Calculated properties

Task: estimate the r²SCAN+D3(BJ) result for VW3Se8 (space group Pmm2) (biaxial ε∥ = -1.5%, (010) plane).
Answer: average DOS within approximately ±0.4 eV of the Fermi level 0.281 states/eV per atom, E_strained − E_unstrained 6.821 meV/atom and direction-averaged in-plane stress σip (positive for tension) -3.679 GPa